{"compound": "Ni8Ir", "space_group": "I4/mmm, tetragonal", "system": "Ir_Ni⁰ (next to 1 Ir and 11 Ni), Ni-rich case, periodic cell with 27 atoms", "method": "DFT (r2SCAN)", "formation energy [eV]": 0.01}
{"compound": "CrS2", "space_group": "R3m, rhombohedral", "method": "r2SCAN+D3(BJ)", "volume [Å³ per atom]": 16.0}